## monoclinic NbSn₂S₆ (space group C2/m), +3% uniaxial strain along [001]
r2SCAN+rVV10 results
density of states within about 0.2 eV of the Fermi level: 0.194 states/eV per atom